compound, symmetry, method, result
V3Ir2Pt, P4/mmm, r²SCAN, mean interband ε2 from 800 to 2500 nm 35
Zr2VAgN, P4/mmm, r²SCAN, states at the Fermi level 0.54 per eV per atom
PtAuTe4, C2/m, r2SCAN+rVV10, mean Bader basin volume (Pt) 21.1 Å³; mean Bader basin volume (Au) 22.7 Å³; mean Bader basin volume (Te) 27.3 Å³
Mg2Rh2IrZn5, P4/mbm, r²SCAN, colour CIELAB (L*) 72; colour CIELAB (a*) -1; colour CIELAB (b*) -2; colour CIELAB (C*) 3